Within DFT (r2SCAN), CsRbAt2 (R-3m) is found to have a density of 4.53 g/cm³ and an energy above competing phases of 4 meV/atom.

Cs₃MnTe₃ (P6₃/m) was studied in DFT-PBE, where its density equals 3.46 g/cm³, its energy above competing phases equals 129 meV/atom, its cohesive energy equals 2.61 eV/atom and its states at Fermi level equals 1.17 per eV per atom.

BaFe₂O₄ (I4̄) was studied in DFT-PBE, where its density equals 4.25 g/cm³, its energy above competing phases equals 42 meV/atom and its cohesive energy equals 5.28 eV/atom. Experimentally, BaFe2O4 (hexagonal, P63/mmc) has a density of 4.78 g/cm³ (298 K, X-ray).

Tl₂IBr (Fm3̄m) was studied in rev-vdW-DF2, where its density equals 7.44 g/cm³ and its energy above competing phases equals 13 meV/atom.

TbCu₄Au (F4̄3m) was studied in DFT-PBE, where its density equals 11.09 g/cm³, its energy above competing phases equals -30 meV/atom and its states at Fermi level equals 0.54 per eV per atom.

Within DFT (r2SCAN), CeGd₂As₃ (P3̄m1) is found to have a density of 7.15 g/cm³, an energy above competing phases of 1 meV/atom, a cohesive energy of 5.18 eV/atom and a states at Fermi level of 0.47 per eV per atom.

Yb3AgIn2 (P-3m1) was studied in DFT (r2SCAN), where its density equals 9.17 g/cm³, its energy above competing phases equals 0 meV/atom, its cohesive energy equals 2.82 eV/atom and its states at Fermi level equals 0.77 per eV per atom.

Within r²SCAN+U, Li10Ni27Sn3O40 (P1) is found to have a density of 5.99 g/cm³ and an energy above competing phases of 16 meV/atom.

Within DFT (r2SCAN), LaAsS (Pnma) is found to have a density of 5.60 g/cm³ and a cohesive energy of 5.16 eV/atom.

RaPtF₆ (R3̄m) was studied in r²SCAN+rVV10, where its density equals 7.32 g/cm³, its energy above competing phases equals -227 meV/atom and its cohesive energy equals 4.32 eV/atom.

Within DFT (r2SCAN), Sr₂NdZn₆ (Imma) is found to have a density of 5.60 g/cm³ and a states at Fermi level of 0.782 per eV per atom.

Within DFT-PBE, CaB₂O₃F₂ (P31m) is found to have a density of 3.14 g/cm³ and a cohesive energy of 6.14 eV/atom.

V₂ZnC MAX phase was studied in DFT-PBE, where its density equals 6.19 g/cm³, its energy above competing phases equals -14 meV/atom, its cohesive energy equals 5.32 eV/atom and its states at Fermi level equals 0.52 per eV per atom.

Within r²SCAN+rVV10, CoRh2Se4 (Fd-3m) is found to have a density of 7.11 g/cm³, an energy above competing phases of -5 meV/atom and a cohesive energy of 4.39 eV/atom.

Within DFT (r2SCAN), stibiotantalite (TaSbO₄) is found to have a density of 7.49 g/cm³, an energy above competing phases of -35 meV/atom and a cohesive energy of 6.07 eV/atom. In experiments on it, the density is 7.53 g/cm³ (stibiotantalite).

SrF₂ (Pnma) was studied in DFT (r2SCAN), where its density equals 4.74 g/cm³, its energy above competing phases equals 27 meV/atom and its cohesive energy equals 5.40 eV/atom. In the lab, SrF2 (Fm-3m) shows a density of 4.24 g/cm³ (293 K) and a cohesive energy of 5.3 eV per atom.